DFT results

| crystal | symmetry | system | method | remark | result |
|---|---|---|---|---|---|
| Al6P2AsSb3 | P3m1 | neutral P-on-As antisite, 48-atom cell, from the pure elements | r2SCAN meta-GGA | - | E_form -0.1 eV |
| Cd2Li4Si2SeS5Te2 | P1, #1 | - | MACE-MPA-0 (machine-learned potential) | - | VRH shear modulus G 15.54 GPa; E_VRH 40.37 GPa; maximum zone-centre vibrational frequency of the computational cell 488.6 cm⁻¹; ΔH_mix relative to Li2CdSiSe3Te (Cm) and Li2CdSiS3Te (Cm) -0.494 meV/atom; VRH Poisson's ratio 0.299; polycrystalline P-wave velocity 3.928 km s⁻¹ |
| CdInBr3 | Pnma, #62 | - | r2SCAN meta-GGA | - | theoretical largest eigenvalue gap in the neighborhood of the Fermi level 2.498 eV; theoretical occupied-unoccupied gap 2.498 eV |
| Mo | Pm-3n | - | MS0 | - | average DOS within approximately ±0.2 eV of the Fermi level 0.512 states/eV per atom |
| GaAl3Ir2Zr2 | Cm, #8 | - | GGA-PBEsol | - | cell volume per atom 17 Å³ per atom |
| Pd4Ba8Te3S | C2/m, #12 | - | PET-OMAD-S+D3(BJ) (machine-learned potential) | - | bulk modulus 35 GPa |
| GaAg2Mg6 | P-3m1, #164 | neutral vacant Mg site (next to 4 Ag and 10 Mg), 36-atom cell | r2SCAN meta-GGA | - | average outward displacement of the defect's nearest neighbors -0.103 Å; max. displacement of host atoms 0.555 Å |
| Al4In3AuBa2 | P-4m2, #115 | neutral interstitial N, 30-atom cell | GGA-PBEsol | - | average DOS within approximately ±0.4 eV of the Fermi level 0.355 states/eV per atom |
| Ga3IrTa2 | P63/mmc, #194 | substitutional Nb on the Ta site, 1 in 12 | HSE06 hybrid DFT | - | average DOS within approximately ±0.4 eV of the Fermi level 0.400 states/eV per atom |
| Ga2In4N5As | P1, #1 | neutral Ga antisite on the In site (site 1 of 4), 24-atom cell | rev-vdW-DF2 | - | average DOS within approximately ±0.4 eV of the Fermi level 0.081 states/eV per atom |
| CoRuZrSc | P4mm, #99 | (110) face, 9.0 Å film | r2SCAN meta-GGA | - | average DOS within approximately ±0.2 eV of the Fermi level 0.605 states/eV per atom; spin polarization near EF -18.88 % |
| Rh2Cr | P-62m, #189 | - | PBEsol+DMFT | - | largest persistent d-electron local moment in the paramagnet 0.698 μ_B; largest instantaneous d-shell magnetic moment 2.252 μ_B; effective mass enhancement 1.399 |
| TiHf2Se6 | P-31m, #162 | nanosheet, 2 layers | r2SCAN+rVV10 | - | theoretical Eg 0.4 eV |
| Ca6Cu2Au | P-31m | - | GGA-PBEsol | - | cell volume per atom 32 Å³ per atom |
| thortveitite-type scandium pyrogermanate | C2/m, #12 | substitutional Li on the Ge site, 25% Li | r2SCAN meta-GGA | - | net spin magnetisation per cell 3 μ_B; largest on-site spin moment 0.733 μ_B |
| SnP2O6F2 | P-3, #147 | nanosheet, 1 layer | HSEsol | - | ionization potential 10.0 eV |
| CdZn2Mg2O5 | Imm2, #44 | - | r2SCAN+D4 | doubtful: it includes the strain energy of another functional's geometry | ΔH_mix relative to Mg2Zn3O5 (Imm2) and Mg2Cd3O5 (Imm2) 5.514 meV/atom |
| GaCo4Mn3 | I4/mmm, #139 | (100) face, 9.9 Å film | HSE06 hybrid DFT | - | average DOS within approximately ±0.2 eV of the Fermi level 0.255 states/eV per atom; spin polarization near EF 0.70 %; largest on-site spin moment 3.983 μ_B |
| HgGd | Pm-3m, #221 | (110) face, 13.1 Å film | CHGNet 0.3.0 (machine-learned potential) | - | E_surf 0.4 J/m2 |
| Ga4Ag4Se7S | P1, #1 | - | HSE06 hybrid DFT | - | theoretical Eg 1.6 eV |
| Th2K3Rb5Se8 | P1, #1 | - | r2SCAN+SOC | doubtful: it includes the strain energy of another functional's geometry | ΔHf -1.6 eV/atom |
| Al8W3 | C2/m, #12 | - | GGA-PBEsol | - | average DOS within approximately ±0.4 eV of the Fermi level 0.212 states/eV per atom |
| Li3NaCs2As2 | Pm, #6 | substitutional Sr on the Na site, 1 in 4 | r2SCAN+D3(BJ) | doubtful: it includes the strain energy of another functional's geometry | energy of substitution 0.3 eV |
| FrICl2 | R-3m, #166 | (11-20) face, 9.5 Å film | rVV10 | doubtful: it includes the strain energy of another functional's geometry | E_surf 0.2 J/m2 |
| Al3Ti2ZrHf | Amm2, #38 | - | MS2 | - | average DOS within approximately ±0.4 eV of the Fermi level 0.623 states/eV per atom |
| Ga2Al6As5Sb3 | Cm | neutral Sb vacancy (site 2 of 3), 48-atom cell, from the pure elements | DFT-LDA | doubtful: it includes the strain energy of another functional's geometry | E_form 2.8 eV |
| MoNbHf2C4 | R3m, #160 | (11-20) face, 8.0 Å film | r2SCAN meta-GGA | - | mean nearest-neighbor separation 2.109 Å; slab thickness between the outermost nuclei 6.441 Å; min. internuclear distance 1.873 Å |
| GaNi2Y | R-3m, #166 | (11-20) face, 12.3 Å film | HSE06 hybrid DFT | - | average DOS within approximately ±0.2 eV of the Fermi level 0.537 states/eV per atom |
| bismuth niobate | Cmc21, #36 | (110) face, 7.6 Å film | DFT-LDA | doubtful: it includes the strain energy of another functional's geometry | E_surf 0.7 J/m2 |
| GaIn2AlTeSeS2 | Pm, #6 | - | GGA-PBEsol | - | electron effective mass m* 0.31 mₑ |
| Ba2LuWO6 | Fm-3m | Y substituting for Lu, 1 in 4 | DFT-LDA | doubtful: it includes the strain energy of another functional's geometry | energy of substitution 0.1 eV |
| Ta4RhGa | I422 | - | PBEsol+DMFT | - | largest persistent d-electron local moment in the paramagnet 0.000 μ_B; largest instantaneous d-shell magnetic moment 1.266 μ_B; effective mass enhancement 1.009 |